Computed values

| Compound | Space group | Theory | Result |
|---|---|---|---|
| Ba2SrTeO6 | R-3 | r2SCAN | density ρ 6.12 g/cm³; cohesive energy 5.08 eV per atom |
| MnTaTe₄ | P-3m1 | r2SCAN+rVV10 | density ρ 7.56 g/cm³; energy relative to competing phases 32 meV per atom; cohesive energy 4.02 eV per atom; N(EF) 0.47 per eV per atom |